[HSE06] 3C-SiC (space group F-43m), Al on Si's site next to C on Si's site, 3C polytype, charge 0, spin 1/2, about Cs symmetry, nucleus: C with 1 C at 1.59 Å, 2 Si at 1.94 Å and 1 Al at 2.19 Å, with the most spin: principal ¹³C hyperfine coupling constant of smallest magnitude = 4.10 MHz, ¹³C hyperfine tensor eigenvalue with the second-largest absolute value = 5.15 MHz, largest-magnitude principal value of the ¹³C hyperfine tensor = 139 MHz, core-polarization correction to the ¹³C Fermi-contact hyperfine coupling = -52.1 MHz
[HSE06] cubic C (space group Fd-3m, #227), substitutional Cd (CdC), charge 0, spin 1, about C3v symmetry, nucleus: C with 3 C at 1.48 to 1.50 Å and 1 Cd at 1.92 Å, with the most spin, mean of 3 alike: principal ¹³C hyperfine coupling constant of smallest magnitude = 3.14 MHz, ¹³C hyperfine tensor eigenvalue with the second-largest absolute value = 4.42 MHz, largest-magnitude principal value of the ¹³C hyperfine tensor = 76.7 MHz, core-polarization correction to the ¹³C Fermi-contact hyperfine coupling = -29.7 MHz